First-principles data

- reaction ZrCp2Cl2* + AlCl2* → ZrCp2Cl* + AlCl3* on Al-terminated D023-ZrAl3(110): RPBE//rev-vdW-DF2 (remark: this method puts whole depositions too far uphill) reaction energy (each species adsorbed separately) -0.22 eV
- α-cristobalite SiO2(101) at a hydroxyl coverage of 4.9 nm⁻² (one OH per silanol Si), reaction O-Si(OEt)3* + H2 → O-SiH(OEt)2* + EtOH (co-reactant's ligand exchange; following O-H* + Si(OEt)4 → O-Si(OEt)3* + EtOH; the grafted Si is bonded to one O of the surface), 1.63 nm² cell: r²SCAN+rVV10 highest occupied level of the slab (after the step, with any gaseous product gone, relative to vacuum) -7.46 eV, lowest unoccupied level of the slab (after the step, with any gaseous product gone, relative to vacuum) -0.93 eV, change in the cell's outward dipole (after the step, with any gaseous product gone, from the surface before the step) 0.12 e Å